When the transition state for diffusion of Cl into the Al-terminated Al3Ta(110) surface (1.4 Cl atoms/nm², between its most stable site on the surface and that 2.15 to 5 Å deep) is calculated with rev-vdW-DF2 (remark: rough, as the saddle is mainly a motion of other atoms; the saddle leads to a state with a displaced host atom), the lower frequency of the two Cl modes orthogonal to the reaction coordinate in a rigid host is 174 cm^-1 and the upper transverse-mode frequency of chlorine in the rigid-lattice approximation is 325 cm^-1.